Computed values

ωB97X-D3(BJ) predicts that gaseous CrBr4 (name: chromium tetrabromide) has a Cr–Br distance (center to ligand) of 2.235 Å, a narrowest Br–Cr–Br angle of 109 degrees and a maximum Br–Cr–Br valence angle of 110 degrees.